At the PBE0 level, a defect pair of a Ca atom occupying an Al lattice site and a Ga atom occupying an Al lattice site (Ca_Al–Ga_Al) in α-Al2O3 [R-3c, No. 167] shows an Eb for (Ca_Al–Ga_Al)•• formed from Ca_Al•• + Ga_Al× (positive means attraction) of 0.12 eV, an Eb for (Ca_Al–Ga_Al)• formed from Ca_Al• + Ga_Al× (positive means attraction) of 0.05 eV, an Eb for (Ca_Al–Ga_Al)× formed from Ca_Al× + Ga_Al× (positive means attraction) of 0.07 eV and an Eb for (Ca_Al–Ga_Al)′ formed from Ca_Al′ + Ga_Al× (positive means attraction) of 0.02 eV. According to hybrid DFT (HSE06), a defect pair of an Al atom occupying a Si lattice site and a Mg atom occupying a Si lattice site (Al_Si–Mg_Si) in β-Si3N4 has an Eb for (Al_Si–Mg_Si)× formed from Al_Si× + Mg_Si× (positive means attraction) of 0.47 eV, an Eb for (Al_Si–Mg_Si)′ formed from Al_Si× + Mg_Si′ (positive means attraction) of 0.48 eV, an Eb for (Al_Si–Mg_Si)′′ formed from Al_Si′ + Mg_Si′ (positive means attraction) of -0.30 eV and an Eb for (Al_Si–Mg_Si)′′′ formed from Al_Si′ + Mg_Si′′ (positive means attraction) of -1.45 eV. At the hybrid DFT (HSE06) level, a defect pair of a Ta atom occupying a Hf lattice site and an O vacancy (Ta_Hf–V_O) in monoclinic ordered Hf0.5Zr0.5O2 [Pc, No. 7] (an ordered alloy) shows an Eb for (Ta_Hf–V_O)••• formed from Ta_Hf• + V_O•• (positive means attraction) of -0.02 eV, an Eb for (Ta_Hf–V_O)• formed from Ta_Hf• + V_O× (positive means attraction) of 0.46 eV, an Eb for (Ta_Hf–V_O)× formed from Ta_Hf× + V_O× (positive means attraction) of 0.59 eV, an Eb for (Ta_Hf–V_O)′ formed from Ta_Hf′ + V_O× (positive means attraction) of 0.83 eV and an Eb for (Ta_Hf–V_O)′′ formed from Ta_Hf′ + V_O′ (positive means attraction) of 1.08 eV. At the hybrid DFT (HSE06) level, a defect pair of a Nb atom occupying a Hf lattice site and a S atom occupying an O lattice site (Nb_Hf–S_O) in monoclinic HfO2 [P21/c, No. 14] (remark: some electrons of Nb_Hf–S_O(-2) may be the host's own; a level of Nb_Hf–S_O may be missing) shows an Eb for Fermi energy at the conduction band edge (positive means attraction) of 0.64 eV. At the hybrid DFT (HSE06) level, F on O's site next to S on O's site in beta-Ga2O3 [C2/m] (remark: the host may rearrange around F_O–S_O(+5); F_O–S_O(+5) may not be converged; S_O(+4) may not be converged; the host may rearrange around S_O(+4)) shows an Eb for (F_O–S_O)••••• formed from F_O• + S_O•••• (positive means attraction) of -0.98 eV. At the hybrid DFT (HSE06) level, a defect pair of an As atom occupying a N lattice site and a B atom occupying a Ga lattice site (As_N–B_Ga) in GaN (remark: As_N–B_Ga(+4) may not be converged) shows an Eb for Fermi energy at the valence band edge (positive means attraction) of 2.08 eV. At the hybrid DFT (HSE06) level, a defect pair of a S atom occupying a N lattice site and a Si atom occupying an Al lattice site (S_N–Si_Al) in AlN shows an Eb for Fermi energy at the valence band edge (positive means attraction) of -0.68 eV, an Eb for Fermi energy at mid-gap (positive means attraction) of -0.68 eV, an Eb for Fermi energy at the conduction band edge (positive means attraction) of 1.60 eV and an Eb for neutral defects (positive means attraction) of 1.72 eV. According to hybrid DFT (HSE06), C on Si's site next to interstitial O in 4H-SiC [P63mc] (remark: C_Si–O_i(+1) can rearrange into a lower defect; C_Si–O_i can rearrange into a lower defect) has an Eb for (C_Si–O_i)• formed from C_Si× + O_i• (positive means attraction) of 1.68 eV. According to hybrid DFT (HSE06), a defect pair of a F atom occupying an O lattice site and a Zn vacancy (F_O–V_Zn) in ZnO has an Eb for (F_O–V_Zn)• formed from F_O• + V_Zn× (positive means attraction) of 0.95 eV, an Eb for (F_O–V_Zn)× formed from F_O• + V_Zn′ (positive means attraction) of 1.32 eV and an Eb for (F_O–V_Zn)′ formed from F_O• + V_Zn′′ (positive means attraction) of 1.66 eV. According to hybrid DFT (HSE06), a defect pair of an O atom occupying an As lattice site and a Se atom occupying an As lattice site (O_As–Se_As) in GaAs (remark: the host may rearrange around O_As–Se_As(0); the host may rearrange around O_As(-1)) has an Eb for (O_As–Se_As)× formed from O_As′ + Se_As• (positive means attraction) of 0.86 eV. According to DFT (r2SCAN), a defect pair of a Ca atom occupying a Zr lattice site and a Si atom occupying a Zr lattice site (Ca_Zr–Si_Zr) in monoclinic ZrO2 has an Eb for (Ca_Zr–Si_Zr)′′ formed from Ca_Zr′′ + Si_Zr× (positive means attraction) of 0.63 eV. At the DFT (r2SCAN) level, As on Si's site next to interstitial O in alpha-quartz SiO2 [P3221] (remark: the host may rearrange around As_Si–O_i(-3); As_Si–O_i(-3) may not be converged) shows an Eb for (As_Si–O_i)′′′ formed from As_Si′ + O_i′′ (positive means attraction) of -0.91 eV. According to hybrid DFT (HSE06), a defect pair of antisite Ga on the Zn sublattice and an In vacancy (Ga_Zn–V_In) in monoclinic InGaZnO4 [P2/m, No. 10] (an ordered alloy) (remark: Ga_Zn–v_In can rearrange into a lower defect) has an Eb for Fermi energy at mid-gap (positive means attraction) of 0.96 eV and an Eb for Fermi energy at the conduction band edge (positive means attraction) of 0.96 eV. At the hybrid DFT (HSE06) level, a defect pair of a C atom occupying a P lattice site and a Se atom occupying a P lattice site (C_P–Se_P) in InP shows an Eb for Fermi energy at the valence band edge (positive means attraction) of 0.33 eV, an Eb for Fermi energy at mid-gap (positive means attraction) of 0.33 eV, an Eb for Fermi energy at the conduction band edge (positive means attraction) of 0.33 eV and an Eb for neutral defects (positive means attraction) of 1.68 eV. According to hybrid DFT (HSE06), Al on Sn's site next to Zn on Sn's site in rutile SnO2 [P42/mnm] (remark: the host may rearrange around Al_Sn–Zn_Sn(-1)) has an Eb for Fermi energy at mid-gap (positive means attraction) of 0.32 eV. At the hybrid DFT (HSE06) level, N on O's site next to N on O's site in cubic Y2O3 [Ia-3] (remark: N_O–N_O(+4) may not be converged; the host may rearrange around N_O–N_O(+4)) shows an Eb for (N_O–N_O)•••• formed from N_O•• + N_O•• (positive means attraction) of 2.92 eV. According to hybrid DFT (HSE06), Al on C's site next to a vacancy of C in C [Fd-3m] has an Eb for (Al_C–V_C)• formed from Al_C× + V_C• (positive means attraction) of 6.97 eV, an Eb for (Al_C–V_C)× formed from Al_C× + V_C× (positive means attraction) of 7.21 eV, an Eb for (Al_C–V_C)′ formed from Al_C′ + V_C× (positive means attraction) of 6.78 eV and an Eb for (Al_C–V_C)′′ formed from Al_C′ + V_C′ (positive means attraction) of 6.19 eV.